DFT results

reaction Ti(N(CH3)2)2Cl* + AlH(CH3)2Cl* → TiH(N(CH3)2)2Cl* + Al(CH3)2Cl* on Al-terminated Al3Ti(110) by RPBE//rev-vdW-DF2 (remark: only an estimate, as no saddle converged) → activation barrier with respect to the separately adsorbed reactants 0.69 eV
Al(CH3)2Cl + RuCl4 → Al(CH3)2Cl2 + RuCl3 reaction with all species adsorbed on Al-terminated RuAl(100) by r2SCAN+rVV10//rev-vdW-DF2 (remark: the same calculation in rev-vdW-DF2 missed its lab check; close to its periodic image, so may depend on the cell's size; further bonds break past the saddle) → activation barrier with respect to the separately adsorbed reactants 0.67 eV
elementary step *SiF + *H → *HF + *Si on the Si-terminated (011) surface of PtSi (b < a < c setting) by rev-vdW-DF2 (remark: this method missed its lab check) → activation barrier with respect to the separately adsorbed reactants 2.00 eV
elementary step *RuCl4 + *AlH3 → *AlH3Cl + *RuCl3 on the Ru(0001) surface by r2SCAN+rVV10//rev-vdW-DF2 (remark: the same calculation in rev-vdW-DF2 missed its lab check; the saddle is only one stage's, and another may be higher; DFT didn't follow the whole path) → activation barrier with respect to the separately adsorbed reactants 0.44 eV
the reaction AlCl3* + ScCl3* → AlCl4* + ScCl2* on Al/Sc-terminated Al3Sc(111) by optB88-vdW//rev-vdW-DF2 (remark: the same calculation in rev-vdW-DF2 missed its lab check; only an estimate, as no saddle converged; further bonds break past the saddle; the top lies below the separated reactants or products) → activation barrier with respect to the separately adsorbed reactants 0.37 eV
Al(CH3)3I + TaI4 → Al(CH3)2I + Ta(CH3)I4 reaction with all species adsorbed on Al-terminated Al3Ta(110) by optB88-vdW//rev-vdW-DF2 (remark: the same calculation in rev-vdW-DF2 missed its lab check; only an estimate, as no saddle converged; further bonds break past the saddle) → activation barrier with respect to the separately adsorbed reactants 1.28 eV
the reaction Ir(EtCp)(chd)* + O* → Ir(cyclo[C(CHCH3)CHCHCHCH])(chd)* + OH* on Ir(211), chd: 1,3-cyclohexadiene by RPBE//rev-vdW-DF2 → activation barrier with respect to the separately adsorbed reactants 2.03 eV
reaction MoH2Cp2* + O* → MoH2(cyclo[CCHCHCHCH])(Cp)* + OH* on Mo(111) by r2SCAN+rVV10//rev-vdW-DF2 (remark: the same calculation in rev-vdW-DF2 missed its lab check) → activation barrier with respect to the separately adsorbed reactants 0.81 eV